Formula  Space group  Theory  Theoretical electronic band gap [eV]
strontium silver titanium sulfide (SrAg₂TiS₄)  I222, No. 23  HSE06  1.02
TiF4  P21/c  HSE06  6.85
Mo₂SbS₂  P2₁/m, No. 11  HSE06  0.00
thallium strontium telluride (Tl₂SrTe₂)  R-3m, No. 166  HSE06  1.49
yttrium silver uranium selenide (Y₂Ag₂USe₆)  P-1, No. 2  r²SCAN+rVV10  0.75
Sr₃AgAl₄ intermetallic  Pmmn, No. 59  r²SCAN  0.00
KNiInCl6  P312  HSE06  4.63
BiTeSe  C2/m, No. 12  HSE06  0.52
CeMnAl₂ intermetallic  Cmcm, No. 63  r²SCAN  0.00
thallium copper gold bromide (Tl₂Cu₂AuBr₆)  P-1, No. 2  HSE06  0.84
ZrIr  Pnma  r²SCAN  0.00
barium scandium gallium oxide (Ba₃ScGa₂O₈)  C2/m, No. 12  r²SCAN  1.03
Sc3Ru3AlGe2  P-62m  r²SCAN  0.00
sodium thallium titanium fluoride (NaTlTiF₆)  P312, No. 149  HSE06  4.98
NbKI₃Cl₃  R3m, No. 160  HSE06  1.44
nickel rhodium germanide (Ni₂RhGe)  P4/mmm, No. 123  r²SCAN  0.00